{"formula": "Hf6SnBi2", "sg": "P-62m", "xc": "mBEEF", "formation energy from the elements [eV per atom]": -0.21}